First-principles data

LiFeV(P2O7)2 (space group P1) | r2SCAN+U | Curie–Weiss temperature -2.4 K
(C6H8N2)(C6Br2F4) (space group P-1) | r2SCAN+rVV10 | stiffness matrix element C24 5.7 GPa | stiffness matrix element C25 3.0 GPa | stiffness matrix element C26 -0.9 GPa | stiffness matrix element C34 8.1 GPa | stiffness matrix element C35 7.2 GPa | stiffness matrix element C36 4.7 GPa
WMnCo2 (space group P4/mmm) | DFT-r2SCAN | CIELAB lightness 78 | CIELAB a* -2 | yellowness (b*) -3 | C*_ab 4
C25H20N2O8 (space group P1) | r2SCAN+rVV10 | electron DOS effective mass 8.0 m₀ | effective density of states in the conduction band at 300 K 5.7e+20 per cm³ | energy difference between the first and second conduction bands 0.03 eV | valence-band hole effective mass 3.5 m₀ | hole DOS effective mass 4.4 m₀ | effective valence band density of states (300 K) 2.3e+20 per cm³
K2PtI2Br4 (space group I4/mmm) | r2SCAN + SOC | valence-band spin splitting 0.00 meV | valence-band spin-splitting coefficient α 0.00 eV Å | conduction-electron spin splitting 0.00 meV | spin-splitting coefficient α_CB 0.00 eV Å
Au3Sn2Ge (space group Cmc21) | DFT-r2SCAN | Au 5d projected DOS at the Fermi level (states/eV per Au atom) 0.10 | Sn 5s projected DOS at the Fermi level (states/eV per Sn atom) 0.081 | Sn 5p projected DOS at the Fermi level (states/eV per Sn atom) 0.52 | Ge 4s projected DOS at the Fermi level (states/eV per Ge atom) 0.061 | Ge 4p projected DOS at the Fermi level (states/eV per Ge atom) 0.51
Pd3Cu2As (space group Cmmm) | DFT-r2SCAN | (ρλ)_max (worst transport axis) 17.9 ×10⁻¹⁶ Ω m²
La10S19 (space group P42/n) | DFT-r2SCAN | average volume per atom 23.7 Å³ per atom